With rev-vdW-DF2 with spin-orbit coupling, we obtain for monolayer ZrS₂ supported by a polar CuInP₂Se₆ monolayer (√3×√3 on 1×1 coincidence cells with 30° rotation, polar layer strained, dipole flipped from away from ZrS₂ to toward it) (remark: not checked against measurements; rough, as the gap is nearly or fully closed) a valence-band offset shift Δ[Ev(ZrS₂) − Ev(polar layer)] of -0.256 eV, a change in ΔEC (EC of ZrS₂ minus EC of the polar layer) of -0.272 eV and a variation of the average electric potential at the ZrS₂ atomic positions, measured from the corresponding polar-layer average of 0.266 V.